Simulation summary

According to r²SCAN+rVV10, MoAs2Te2 [P3m1] has a formation enthalpy of -0.17 eV atom⁻¹.